First-principles data

| Crystal | Space group | Case | Theory | Substitution energy E_sub [eV] |
|---|---|---|---|---|
| Rb2CaCdF6 | #225 | Al atom occupying a Cd lattice site (Al_Cd), 1-in-4 replacement | DFT (PBEsol) | -2.1 |